Calculated properties

r2SCAN+rVV10 predicts that Pd5MnS in #123 has a ΔEf of -0.4 eV per atom. r2SCAN+rVV10 gives Cu9Se8 in #160 a ΔEf of -0.2 eV per atom. r2SCAN+rVV10 predicts that SnGaCuSe4 in #82 has a ΔEf of -0.5 eV per atom. r2SCAN+rVV10 gives PdCuRbSe5 in #11 a ΔEf of -0.5 eV per atom.